Formula  Case  Method  Remark  Result
the gas-phase reaction InCl2(OEt) → InCl2 + OEt  -  ωB97M-V//PBE0-D3(BJ)  not checked against measurements  bond dissociation enthalpy at 298 K 281.3 kJ/mol; Gibbs energy of reaction at 298 K and 1 bar 228 kJ/mol; Gibbs energy of reaction at 500 K and 1 bar 189 kJ/mol; Gibbs energy of reaction at 700 K and 1 bar 150 kJ/mol
Si dangling bond (Si_2Ge≡Si•) near the interface between nitrided SiO2 and Si0.75Ge0.25(110) strained to the Si lattice  1.0 Å from interface 2 on the Si0.75Ge0.25 side  HSE06  one site in one model; this method failed its lab check on Si and SiC  effective correlation energy U (charge 0) 0.77 eV